DFT results

Crystal, Space group, Case, Theory, Formation energy per atom [eV per atom]
molybdenum silicide (Mo3Si2), P4/mbm, without spin polarization, DFT (PBE), -0.26